Calculated properties

When Ca2ZnN2 (space group I4/mmm) is calculated with r2SCAN, the Bader partial charge averaged over Ca sites is 1.47 e, the Bader partial charge averaged over Zn sites is 0.56 e and the Bader partial charge averaged over N sites is -1.75 e. When Sc2TiRh3 (space group Cmmm) is calculated with r2SCAN, the reflectance at 450 nm is 39 %, the reflectance at 550 nm is 43 %, the reflectance at 633 nm is 49 % and the reflectance at 650 nm is 51 %. We ran r²SCAN+U on Sr3CoFe2O9 (space group C2/m) and found that its formation energy from the elements is -2.12 eV/atom. We ran r2SCAN on La3NiGaS7 (space group P6_3) and found that its 5d-projected electron count per La site in the occupied bands is 1.7, its 4f-projected electron count per La site in the occupied bands is 0.2, its centre of gravity of the occupied La 4f states with respect to the top of the valence band is -1.53 eV, its 3d-projected electron count per Ni site in the occupied bands is 8.5, its centre of gravity of the occupied Ni 3d states with respect to the top of the valence band is -2.14 eV and its 4s-projected electron count per Ga site in the occupied bands is 0.9. We ran r2SCAN on NaNiPu2S4 (space group Cmcm) and found that its 3d-projected electron count per Ni site in the occupied bands is 8.7, its occupied Ni 3d band center relative to the Fermi level is -1.80 eV, its 6d-projected electron count per Pu site in the occupied bands is 2.2, its 5f-projected electron count per Pu site in the occupied bands is 5.3, its occupied Pu 5f band center relative to the Fermi level is -0.89 eV and its 3p-projected electron count per S site in the occupied bands is 4.6. We ran r2SCAN on Sr2Ag4AuGa3 (space group P-4m2) and found that its spectral width of the indefinite-permittivity range is 0.00 eV and its average interband dielectric loss factor ε″ over the 800–2500 nm band is 40. We ran r2SCAN on ZrIrZn (space group Cmcm) and found that its nearest-neighbour Zn–Zn distance is 2.61 Å, its distance between the nearest iridium and zinc atoms is 2.64 Å and its distance between the nearest zirconium and iridium atoms is 2.72 Å. We ran r²SCAN+rVV10 on C16H14CuN8 (space group P2_1/c) and found that its energy offset ΔE to the next same-spin valence band is 0.00 eV and its magnitude of the VBM offset between spin channels is 0.15 eV.